Calculated properties

Within DFT (PBEsol), the (110) ordered W0.5Mo0.5Si2 surface in Cmme (film 5.9 angstroms in thickness) is found to have a density of states within about 0.2 eV of the Fermi level of 0.445 states/eV per atom.

Within DFT (PBEsol), the (001) Hf2ZrMoPb2 surface in Immm (film 22.7 angstroms in thickness) is found to have a density of states within about 0.2 eV of the Fermi level of 0.539 states/eV per atom.

the (10-10) indium surface in P63/mmc (film 11.4 angstroms in thickness) was studied in DFT (PBEsol), where its density of states within about 0.2 eV of the Fermi level equals 0.500 states/eV per atom.

The (100) surface of Pd2GeSi in P21 (4.9 Å film) was studied in RPBE, where its density of states within about 0.2 eV of the Fermi level equals 0.271 states/eV per atom.

the (111) face-centered cubic cadmium surface (film 17.7 angstroms in thickness) was studied in PW91, where its density of states within about 0.2 eV of the Fermi level equals 0.329 states/eV per atom.

the (11-20) CoNiSi4 surface in R-3m (film 7.5 angstroms in thickness) was studied in DFT (PBEsol) (remark: doubtful), where its density of states within about 0.2 eV of the Fermi level equals 0.404 states/eV per atom.

Within DFT (PBEsol), NbGaC2 in P-3m1 is found to have a density of states within about 0.2 eV of the Fermi level of 0.122 states/eV per atom.

Within r2SCAN meta-GGA, the (0001) ruthenium surface (film 12.9 angstroms in thickness) is found to have a density of states within about 0.2 eV of the Fermi level of 0.964 states/eV per atom.

L10 FeNi in P4/mmm was studied in AM05, where its density of states within about 0.2 eV of the Fermi level equals 0.630 states/eV per atom, its mean Fermi velocity equals 4.515 10⁵ m/s, its spin polarisation near the Fermi level equals -30.09 % and its largest spin moment on one atom equals 2.493 μB. In experiments on Fe0.5Ni0.5 (alloy, Fm-3m), the ordered moment is 2.54 μB (single crystal, for Fe, 300 K, disordered, neutron scattering).

Within DFT-LDA, the (001) palladium monosilicide surface in P4/nmm (film 15.1 angstroms in thickness) (remark: doubtful) is found to have a density of states within about 0.2 eV of the Fermi level of 0.220 states/eV per atom.

Within DFT-LDA, the (001) FeB-type manganese monoboride surface (film 6.2 angstroms in thickness) is found to have a density of states within about 0.2 eV of the Fermi level of 0.795 states/eV per atom, a spin polarisation near the Fermi level of 19.76 % and a largest spin moment on one atom of 2.896 μB.

Within DFT (PBEsol), CuGaAl in F-43m is found to have a density of states within about 0.2 eV of the Fermi level of 0.280 states/eV per atom, a mean Fermi velocity of 11.84 10⁵ m/s, a shear modulus (Hill average) of 47.17 GPa, a Young's modulus (Hill average) of 122.3 GPa, an elastic constant C11 of 147.2 GPa and an elastic constant C12 of 76.86 GPa.

NiAs-type MoN in P63/mmc was studied in revPBE, where its density of states within about 0.2 eV of the Fermi level equals 0.803 states/eV per atom and its mean Fermi velocity equals 3.609 10⁵ m/s.

L10 TiGa was studied in DFT (PBE), where its density of states within about 0.2 eV of the Fermi level equals 0.696 states/eV per atom and its mean Fermi velocity equals 4.235 10⁵ m/s.

CuMnSe2 in R-3m was studied in DFT (PBE), where its density of states within about 0.2 eV of the Fermi level equals 0.269 states/eV per atom, its mean Fermi velocity equals 6.781 10⁵ m/s, its spin polarisation near the Fermi level equals 93.86 % and its largest spin moment on one atom equals 3.921 μB.

Within r2SCAN meta-GGA, the (10-10) Au2CuSn3 surface in P-3m1 (film 3.7 angstroms in thickness) is found to have a density of states within about 0.2 eV of the Fermi level of 0.490 states/eV per atom.

the (010) NbPt2 surface in Immm (film 8.0 angstroms in thickness) was studied in DFT (PBE), where its density of states within about 0.2 eV of the Fermi level equals 0.783 states/eV per atom.

Within DFT (PBE), CoCuAl in F-43m is found to have a density of states within about 0.2 eV of the Fermi level of 1.023 states/eV per atom, a mean Fermi velocity of 2.585 10⁵ m/s, a spin polarisation near the Fermi level of -40.62 % and a largest spin moment on one atom of 0.668 μB.

A (111) film of Fe (about 8 Å thick, with Ag for the outermost Fe) was studied in PW91, where its density of states within about 0.2 eV of the Fermi level equals 0.853 states/eV per atom, its spin polarisation near the Fermi level equals -1.79 % and its largest spin moment on one atom equals 2.573 μB.

the (100) CsAgF3 surface in I4/mcm (film 12.6 angstroms in thickness) was studied in r2SCAN meta-GGA, where its density of states within about 0.2 eV of the Fermi level equals 0.226 states/eV per atom.

Within DFT (PBEsol), Ba2PdO3 in Immm (remark: doubtful) is found to have a density of states within about 0.2 eV of the Fermi level of 0.173 states/eV per atom.

Within r2SCAN meta-GGA, the (001) rock-salt yttrium bismuthide surface in Fm-3m (film 12.5 angstroms in thickness) is found to have a density of states within about 0.2 eV of the Fermi level of 0.089 states/eV per atom.

the (001) PdSn4 surface in Ccce (film 9.6 angstroms in thickness) was studied in DFT (PBEsol), where its density of states within about 0.2 eV of the Fermi level equals 0.511 states/eV per atom.

the (100) LaRhGe3 surface in I4mm (film 6.6 angstroms in thickness) was studied in r²SCAN+rVV10, where its density of states within about 0.2 eV of the Fermi level equals 0.335 states/eV per atom.